First-principles data

| Formula | Space group | Case | Functional | Result |
|---|---|---|---|---|
| Li2SrTaNbO7 | I4mm | 1 + 1 superlattice | DFT (PBEsol) | harmonic average of the effective mass of holes over crystal directions 1.562 mₑ |
| WRu2Co | P-6m2 | - | MACE-MPA-0 (machine-learned potential) | bulk elastic modulus 300 GPa |
| TiVSi2 | Immm | - | PET-OMat-S (machine-learned potential) | enthalpy of formation -0.42 eV per atom |
| Bi₂S₃ | - | 2D form, parallel-stacked bilayer, S on top of S | r2SCAN+D3(BJ) | EA 5.20 eV |